Calculated properties

orthorhombic Cu2HgSiS2Se2 (Fmm2, no. 42) by r²SCAN => CBM effective mass 0.14 m0
tetragonal Na2MgGeS4 (I-42m, no. 121) by r²SCAN => CBM effective mass 0.61 m0
PbTaNO2 (P4/mmm), on the lattice of BaTaNO2 by SCAN (remark: doubtful) => CBM effective mass 0.51 m0
33R-SiC, 12 GPa by GFN1-xTB (tight binding) => CBM effective mass 0.57 m0; vs observed: SiC (α, wurtzite, P63mc) at ambient pressure: electron mass = 0.6 m_e
C4H12F4O2Se2Sn2 (P-1), -1.2% uniaxial strain along [100] by r²SCAN+D3(BJ) => CBM effective mass 1.49 m0
rhombohedral AsIn2AlO6 (R3, no. 146) by r²SCAN-L => CBM effective mass 1.40 m0
monoclinic Zn2P2O7 (P2_1/c, no. 14) by MS1 => CBM effective mass 0.43 m0
ZnBe4SeTe4 (Imm2) by GGA-PBEsol => CBM effective mass 0.34 m0
tetragonal GeSc2Te4 (I-4, no. 82) by WC => CBM effective mass 0.78 m0
GaLuO3 (P2/m) by GGA-PBEsol => CBM effective mass 0.44 m0
Ga3AlN4 (P3m1), +1.6% uniaxial strain along [0001], other dimensions held by r²SCAN => CBM effective mass 0.21 m0
monoclinic ordered Al2Te1.5Se1.5 (Cm, no. 8) by TASK (remark: doubtful) => CBM effective mass 0.49 m0
monoclinic NaCuMnSe2 (Cm, no. 8), (001) plane strained biaxially by +1.6% by r²SCAN => CBM effective mass 0.20 m0
rhombohedral CH6BF4N3 (R3m, no. 160), 2 GPa by mTASK => CBM effective mass 2.99 m0
monoclinic Pb4H8N2S2 (C2/c, no. 15), constrained to the Sn4H8N2S2 lattice by r²SCAN+rVV10 => CBM effective mass 0.58 m0
triclinic CH3N3O2S (P-1, no. 2) by rVV10 => CBM effective mass 4.62 m0